Crystal	Case	Functional	Remark	Y 3d5/2 BE (vs. E_vac of the adsorbate-free surface, one-point calibration to experiment) [eV]
C-type (bixbyite) Y2O3(111) without adsorbates	surface Y atom (bonded to 5 O, and to O of the adsorbate; 0.8 Å below the adsorbate-free surface's top heavy atom; one of 2 alike) beside reacted MeOH (split into CH3O (on Y) and H (on O)), coverage 0.52 per nm²	r²SCAN ΔSCF on r²SCAN+rVV10 geometries	its lab check passed, but had no case like this; its calibration, in a metal, may not carry over; other products may be lower; less sure for a transition metal in a compound	161.05